According to r2SCAN, As substituting for Si (AsSi) (next to 1 Fe, 7 Hf and 1 Si) in Hf2FeSi2 (No. 12) (1/12 substitution) has a density of states within about 0.4 eV of the Fermi level of 0.504 states/eV per atom.

At the rVV10 level, RuPt4NiGe4 (Amm2) shows a density of states within about 0.4 eV of the Fermi level of 0.483 states/eV per atom.

According to r2SCAN, a neutral Co-on-Se antisite (CoSe) in Ti6CoSe2 (No. 157) (27-atom host supercell, chemical potentials taken from the elemental phases) has a defect formation energy of 3.04 eV.

According to PBEsol, a (001)-oriented Pd3Ni2 surface (No. 15) (film 8.6 angstroms in thickness) has a surface energy of 1.80 J/m2.